We ran SevenNet-0 (machine-learned potential) on Ga6AsN5 (P31m) and found that its Voigt–Reuss–Hill shear modulus is 45.53 GPa, its Hill Young's modulus E_H is 119.7 GPa, its elastic tensor component C11 is 159.9 GPa, its elastic tensor component C12 is 75.13 GPa, its elastic tensor component C13 is 73.89 GPa and its elastic tensor component C33 is 207.4 GPa.

When In2O2Te (I4/mmm) is calculated with SevenNet-l3i5 (machine-learned potential), the Voigt–Reuss–Hill shear modulus is 16.42 GPa, the Hill Young's modulus E_H is 45.81 GPa, the elastic tensor component C11 is 121.8 GPa, the elastic tensor component C12 is 92.35 GPa, the elastic tensor component C13 is 50.95 GPa and the elastic tensor component C33 is 73.27 GPa.

When ZrVAl6 (P4/mmm) is calculated with MACE-MPA-0 (machine-learned potential), the Voigt–Reuss–Hill shear modulus is 57.18 GPa, the Hill Young's modulus E_H is 146.1 GPa, the elastic tensor component C11 is 160.4 GPa, the elastic tensor component C12 is 73.60 GPa, the elastic tensor component C13 is 86.27 GPa and the elastic tensor component C33 is 173.8 GPa.

When LiAg3I4 (C2/m) is calculated with GFN1-xTB (tight binding), the Voigt–Reuss–Hill shear modulus is 17.25 GPa and the Hill Young's modulus E_H is 46.54 GPa.

We ran PBEsol+U on Li2SnMoO6 (R-3) and found that its Voigt–Reuss–Hill shear modulus is 79.57 GPa, its Hill Young's modulus E_H is 199.6 GPa, its elastic tensor component C11 is 245.5 GPa, its elastic tensor component C12 is 62.18 GPa and its elastic tensor component C13 is 97.84 GPa.

When CdS (P3221) is calculated with PET-MAD-S 1.6+D3(BJ) (machine-learned potential) (remark: doubtful: the cell is unstable against strain in DFT), the Voigt–Reuss–Hill shear modulus is 38.75 GPa, the Hill Young's modulus E_H is 100.7 GPa, the VRH Poisson's ratio is 0.300, the polycrystalline P-wave velocity is 4.734 km/s, the polycrystalline shear wave velocity is 2.532 km/s and the Debye temperature (elastic) is 311.0 K. Experimentally, CdS (P63mc) has a Young's modulus of 45 GPa and a longitudinal speed of sound of 4.47 km/s. Experimentally, CdS (hexagonal, P63mc) has a shear modulus of 15 GPa (293 K, polycrystal average from single-crystal data) and a Poisson's ratio of 0.38 (polycrystal, 293 K). Experimentally, CdS (hexagonal, point group 6mm, P63mc) has a transverse speed of sound of 1800 m/s, or 1.8 km/s (single crystal, shear mode). Experimentally, CdS (wurtzite, P63mc) has a Debye temperature of 219.32 K (from elastic constants).

We ran SevenNet-0 (machine-learned potential) on RuCo2Cu (Cm) and found that its Voigt–Reuss–Hill shear modulus is 35.73 GPa, its Hill Young's modulus E_H is 100.6 GPa, its VRH Poisson's ratio is 0.408, its polycrystalline P-wave velocity is 4.841 km/s, its polycrystalline shear wave velocity is 1.907 km/s and its Debye temperature (elastic) is 281.6 K.

We ran PET-OMat-S (machine-learned potential) on MgHgZn2S4 (P3m1) and found that its Voigt–Reuss–Hill shear modulus is 23.74 GPa, its Hill Young's modulus E_H is 62.77 GPa, its elastic tensor component C11 is 88.96 GPa, its elastic tensor component C12 is 44.55 GPa, its elastic tensor component C13 is 38.05 GPa and its elastic tensor component C33 is 111.2 GPa.

We ran EAM (force field) on Co3Ag (P-6m2) and found that its Voigt–Reuss–Hill shear modulus is 51.39 GPa, its Hill Young's modulus E_H is 138.8 GPa, its elastic tensor component C11 is 224.0 GPa, its elastic tensor component C12 is 133.2 GPa, its elastic tensor component C13 is 105.1 GPa and its elastic tensor component C33 is 257.6 GPa.

We ran LDA on PbSnS2 (R-3m) and found that its Voigt–Reuss–Hill shear modulus is 37.72 GPa, its Hill Young's modulus E_H is 94.67 GPa, its elastic tensor component C11 is 112.1 GPa, its elastic tensor component C12 is 31.69 GPa, its elastic tensor component C13 is 49.11 GPa and its elastic tensor component C33 is 95.37 GPa.

We ran MACE-MPA-0 (machine-learned potential) on AuNi2Sn (Amm2) and found that its Voigt–Reuss–Hill shear modulus is 29.02 GPa and its Hill Young's modulus E_H is 80.95 GPa.

When ordered Mg0.2Zn0.8O (R-3m) is calculated with SevenNet-l3i5 (machine-learned potential), the Voigt–Reuss–Hill shear modulus is 63.20 GPa, the Hill Young's modulus E_H is 168.4 GPa, the elastic tensor component C11 is 266.2 GPa, the elastic tensor component C12 is 124.2 GPa, the elastic tensor component C13 is 112.2 GPa and the elastic tensor component C33 is 278.0 GPa.